DFT results

Q: What does r2SCAN+rVV10//rev-vdW-DF2 give for CCHC(CC)CHCHCC(a) → CCHCCHCHCC(a) + C2(a) on oxygen-precovered ruthenium (0001) at 7.9 O nm⁻² (in-plane cell area 1.02 nm²) (remark: not checked against measurements; the layer rearranges into a higher form than its reference, and a lower one may exist)?
A: The reaction energy with each species adsorbed separately is 0.66 eV.

Task: estimate the HSE06 on r2SCAN geometries result for an In atom (neighbours O at 2.03, 2.12 and 2.21 Å; nearest metal Ga at 3.00 Å; 3.94 Å from the defect) with the most spin in its sphere at an O vacancy holding one H (charge 0; as H on metal; the missing O was bonded to 3 In and 1 Zn; nearest metals In at 2.1 Å, Zn at 2.3 Å, In at 2.5 Å, In at 2.8 Å and Ga at 3.0 Å) in InGaZnO4 in the amorphous phase (remark: not checked against measurements; a learned potential made the glass; this method's Ga and In couplings were 30 to 70% too small in two measured radicals; the isotropic part lacks core polarization; this form is never the stable one in HSE06).
Answer: ¹¹⁵In Fermi contact hyperfine coupling 6805 MHz, principal hyperfine parameter A_ii of ¹¹⁵In (smallest in magnitude) 6706 MHz, ¹¹⁵In HFCC (intermediate-magnitude principal component) 6709 MHz and principal ¹¹⁵In hyperfine coupling constant of greatest magnitude 6998 MHz

Q: What does ωB97X-D3(BJ) give for gaseous ScBr3 (name: scandium tribromide)?
A: The Sc Hirshfeld charge is 0.59 e and the Hirshfeld charge on each Br atom is -0.20 e.

Task: estimate the optB88-vdW//rev-vdW-DF2 result for CH2CO on CO/Ir(111) at a precoverage of 7.8 CO/nm² (in-plane cell area 1.03 nm²) (remark: the same calculation in rev-vdW-DF2 missed its lab check on clean surfaces; the layer rearranges into a higher form than its reference, and a lower one may exist).
Answer: adsorption energy E_ads (negative = bound) -1.10 eV and change in adsorbate binding energy from the clean surface (positive = weakened, negative = strengthened) 0.65 eV

Task: estimate the r2SCAN+rVV10 result for a freestanding (100)-oriented film of θ-phase Al2O3 (C2/m, 6 cation layers thick) (11.8 × 2.9 × 5.6 Å cell setting, 2×1 lateral supercell, uptake of 3 HF per 33 Å² of each surface) (remark: not checked against measurements).
Answer: avg. cation Bader charge, cation layer no. 1 from surface, avg. of both faces 2.51 e, avg. cation Bader charge, cation layer no. 2 from surface, avg. of both faces 2.50 e and avg. cation Bader charge, cation layer no. 3 from surface, avg. of both faces 2.50 e

Task: estimate the r2SCAN+rVV10 result for the ligand transfer F* + SiHCl(CH3)2 → H* + SiFCl(CH3)2, which hands H to a top Zn atom (originally bonded to 4 F and 1 O) on fluorinated ZnO(10-10) in the wurtzite structure, 11.9×10¹⁴ F/cm² (surface area of 1.34 nm² per cell) (remark: the surface is metastable, as it has a lower form).
Answer: ZPE contribution to the adsorption energy of the unreacted adsorbed state 0.04 eV

Q: What does rev-vdW-DF2 give for an adlayer of EtCp on Al/Ir-terminated IrAl(110) (in-plane cell area 1.79 nm²)?
A: The Φ(θ = 0.6 nm⁻²) is 4.67 eV, the mean Bader charge per adsorbate at 0.6 per nm² is -0.35 e, the Φ(θ = 1.1 nm⁻²) is 4.28 eV, the mean Bader charge per adsorbate at 1.1 per nm² is -0.59 e, the Φ(θ = 1.7 nm⁻²) is 3.98 eV and the mean Bader charge per adsorbate at 1.7 per nm² is -0.43 e.

Q: What does ωB97X-D3(BJ) give for the reactant complex of the gas-phase oxidative addition IrCl3 + SiH4 → IrH(SiH3)Cl3 (triplet)?
A: The ΔS(298 K, 1 bar) relative to separated reactants is -104.5 J/(mol K), the Σq_Hirshfeld (atoms of reactant 1) is 0.05 e and the N_α − N_β on the first reactant fragment is 2.00.

Q: What does r2SCAN molecular dynamics give for one impact of a neutral 25 eV H atom on single MoS2 sheet (incident along the normal, on a line that passes 1.44 Å from S at the top and 1.89 Å from S at the top, slab at 0 K) (remark: not checked against measurements; the error in the total energy is over a tenth of the energy lost; one trajectory, not a mean)?
A: The kinetic energy of the transmitted H is 24.94 eV and the share of its energy that the transmitted H keeps is 99.7 %.

Task: estimate the RPBE ΔSCF on r2SCAN+rVV10 geometries result for an N atom (in C2H6N; bonded to 2 C, and to Al of the surface) of the adsorbed product of the step SiMe3(NMe2) → SiMe3* + NMe2* on pristine Al(111) (at a coverage of 0.91/nm²) (remark: its lab check passed, but had no case like this; the product may have lower forms).
Answer: binding energy of the N 1s photoemission line (zero at the Fermi level, calibrated using one measured line) 397.45 eV

Task: estimate the RPBE//r2SCAN+rVV10 result for the etch step *Nb + *Br → NbBr(g) (the Nb is an adatom, and takes Br from the terrace) on Nb(110) bearing 0.8 terrace Br per nm² (surface area of 1.23 nm² per cell) (remark: not checked against measurements; the open-shell product is less sure; the saddle may be that of another motion).
Answer: overall barrier including desorption (largest rise from any state to a later one) 4.92 eV

Q: What does PBE0-D3(BJ)/SMD//B3LYP-D4 give for the hydrolysis of the Si-Si bond in SiH(OH)2-SiH3 (a cluster model of silicon) in aqueous solution (3 additional explicit water molecules, pure water, associative pathway, not the lowest one found) (remark: this method missed its lab check)?
A: The Gibbs free energy of activation ΔG‡ at 25 °C for the greatest climb from the reactants or any previously reached minimum is 94.5 kJ mol⁻¹.

Q: What does DFT (r2SCAN) give for tetragonal tin monoxide?
A: The upper edge of the phonon spectrum (120-site supercell, LO-TO splitting neglected) is 535 cm^-1.

Q: What does hybrid DFT (HSE06) give for Y-doped wurtzite GaN with Y on 25% of cation sites (no applied stress, one SQS realization with cell contents Ga36Y12N48, uniformly poled (one domain)) (remark: not checked against measurements)?
A: The 33 component of the piezoelectric stress tensor e is 1.63 C m⁻², the 31 component of the piezoelectric stress tensor e is -0.62 C m⁻², the 15 component of the piezoelectric stress tensor e is -0.33 C m⁻² and the effective piezoelectric stress coefficient e31,f of a clamped film is -1.37 C m⁻².

Q: What does hybrid DFT (HSE06) give for a Si dangling bond (backed by three O) near the interface of SiO2 on Si(001) (model 3) (3.6 Å into the amorphous SiO2 from interface 2, total charge +1, reaction: Si-H + H on an anion → bare Si + H2) (remark: one path at one site in one model; this method missed its lab check)?
A: The ΔE_IS relative to a lone neutral dangling bond, H2 gas and a hole at E_v of Si is -0.75 eV, the energy of the transition state with respect to a lone neutral dangling bond, a free H2 molecule and a hole at the Si VBM is 0.00 eV and the product-state energy referenced to the neutral dangling bond alone, gaseous H2 and a hole at the valence band edge of Si is -0.33 eV.

Q: What does PBEsol on rescaled r2SCAN geometries (VASP) give for substitutional Ti on the Si site at the (111) extrinsic stacking fault in Si (silicon) (space group Fd-3m) (charge q = 0, vs. the same site in the bulk crystal) (remark: not checked against measurements)?
A: The segregation energy in a cubic-stacked layer 1.2 Å from the fault centre is -0.027 eV, the segregation energy in a hexagonally stacked layer 2.0 Å from the fault centre is -0.007 eV and the segregation energy in a cubic-stacked layer 5.1 Å from the fault centre is -0.029 eV.